First-principles data

| formula | space group | system | method | remark | result |
|---|---|---|---|---|---|
| MgO | Fm-3m | neutral interstitial Li (Li_i), in the oxygen-rich limit, using a cell of 54 atoms | MACE-MPA-0 (machine-learned potential) | doubtful: it includes the strain energy of another functional's geometry | formation energy 3.30 eV |
| ordered Sn0.5Ge0.5O2 | P2/c | O-site Cl (Cl_O) (next to 1 Ge and 2 Sn), 1 in every 16 substituted | SCAN | doubtful: it includes the strain energy of another functional's geometry | substitution energy 5.05 eV |